Crystal & Symmetry & System & Method & Remark & Result \\
\hline
ZrVNb₂N₄ & Pmm2, no. 25 & - & HSEsol+SOC & - & theoretical band gap 0.00 eV \\
WSSe & R3m, no. 160 & +1% (0001) biaxial strain & GFN1-xTB (tight binding) & doubtful: it relaxed to a cell whose proportions differ from the given one's by over 8% & volume 17.8 Å³/atom \\